First-principles data

| crystal | space group | case | theory | remark | result |
|---|---|---|---|---|---|
| CaRa2SeO6 | Fm-3m | - | HSE06 | doubtful | hole mass (harmonic mean over directions) 2.301 m_e |
| C3NH5Br | P-1 | - | r²SCAN | doubtful | hole mass (harmonic mean over directions) 3.468 m_e |
| HgK2GeSe4 | I-42m | - | r²SCAN+SOC | - | hole mass (harmonic mean over directions) 0.804 m_e |
| gold(I) iodide (AuI) | C2/m | - | MS0 | doubtful | hole mass (harmonic mean over directions) 0.336 m_e |
| strontium scandate (SrSc2O4) | Cmcm | - | PBEsol | doubtful | hole mass (harmonic mean over directions) 1.388 m_e |
| ordered AlP0.5As0.5 | I-42d | - | r²SCAN | - | hole mass (harmonic mean over directions) 0.317 m_e |
| Bi4AuAg3Cs8 | C2/m | - | r²SCAN | doubtful | hole mass (harmonic mean over directions) 1.701 m_e |
| YScTaNbO8 | P2 | - | r²SCAN | - | hole mass (harmonic mean over directions) 2.045 m_e; energy of mixing from YScTa2O8 and YScNb2O8 in the P2 structure -0.511 meV/atom |
| Li2YO6I | R-3 | - | SG4 | doubtful | hole mass (harmonic mean over directions) 2.718 m_e |
| KRbZrCl4Br2 | I-4 | - | r²SCAN | doubtful | hole mass (harmonic mean over directions) 2.250 m_e |
| manganese(II) fluorosulfate (MnS2O6F2) | P-3 | atomically thin sheet, thickness of 3 layers | HSE06+D3(BJ) | - | hole mass (harmonic mean over directions) 3.277 m_e; largest spin moment on one atom 4.479 μB |
| ordered Mg0.25Zn0.75WO4 | C2 | - | r²SCAN | doubtful | hole mass (harmonic mean over directions) 2.221 m_e |
| ordered SnPtS0.5Se3.5 | Cm | - | LDA | - | hole mass (harmonic mean over directions) 0.311 m_e |
| ordered Ba0.75Sr0.25Se0.25Te0.75 | Amm2 | - | PBEsol | - | hole mass (harmonic mean over directions) 0.396 m_e; shear modulus (Hill average) 19.64 GPa; Young's modulus (Hill average) 49.54 GPa; energy of mixing from Ba4SeTe3 and Sr4SeTe3 in the Cmmm structure 11.76 meV/atom; Poisson's ratio (Hill average) 0.261; longitudinal speed of sound in a polycrystal 3.438 km/s |
| ordered PbS0.2Se0.4Te0.4 | I4mm | - | PBEsol | - | hole mass (harmonic mean over directions) 0.159 m_e |
| RbKCaH4 | I4mm | - | OFR2 | doubtful | hole mass (harmonic mean over directions) 2.192 m_e |
| ordered YGa1.5Sc0.5N3 | C2 | - | BEEF-vdW | - | hole mass (harmonic mean over directions) 0.440 m_e |
| K2HfH6 | P-62m | - | revTPSS | - | hole mass (harmonic mean over directions) 2.456 m_e |
| SiSbSe3 | R-3 | - | TASK | - | hole mass (harmonic mean over directions) 0.610 m_e |
| Sr2TeH2 | I4/mmm | - | PBEsol+D3 | - | hole mass (harmonic mean over directions) 0.617 m_e |
| InGeTe3 | P-31m | atomically thin sheet, thickness of 2 layers | r²SCAN+D3(BJ) | doubtful | hole mass (harmonic mean over directions) 0.259 m_e |
| BiSbSe3 | Pmn21 | atomically thin sheet, thickness of 2 layers | SG4 | - | hole mass (harmonic mean over directions) 0.659 m_e |
| AlYN2 | Pna21 | - | r²SCAN+D3(BJ) | - | hole mass (harmonic mean over directions) 1.080 m_e |
| RbCdInCl6 | P312 | - | HISS | doubtful | hole mass (harmonic mean over directions) 6.983 m_e |
| MoKCs2Br3Cl3 | Fmm2 | - | LDA | doubtful | hole mass (harmonic mean over directions) 2.957 m_e |
| Hg2SiS4 | I-42m | - | LDA | - | hole mass (harmonic mean over directions) 0.668 m_e |
| Sb2S3 | P21/m | - | LDA | - | hole mass (harmonic mean over directions) 0.552 m_e |
| GaCl | C2/m | sheet, 2 layers | LDA | - | hole mass (harmonic mean over directions) 0.101 m_e |
| SrGe2O5 | P-1 | - | PBEsol | doubtful | hole mass (harmonic mean over directions) 2.692 m_e |
| ordered MgS0.2Te0.4Se0.4 | Cm | - | TASK | - | hole mass (harmonic mean over directions) 0.692 m_e |
| ordered Zn0.5Cd0.5S0.25Te0.75 | Cmm2 | - | GLLB-SC | - | hole mass (harmonic mean over directions) 0.233 m_e |
| ordered Rb0.8K0.2F | I4/mmm | - | PBEsol | doubtful | hole mass (harmonic mean over directions) 2.723 m_e |